Simulation summary

Q: What does r²SCAN give for the bcc W Σ3 (111)[11̄0] symmetric tilt GB with Ni at the boundary (at interstitial sites, 1.44 atoms nm⁻² of solute)?
A: The minimum Ni-W distance is 2.28 Å, the Ni solute Bader net charge is -0.70 e and the grain boundary expansion relative to the clean boundary, measured along the boundary normal is 0.15 Å.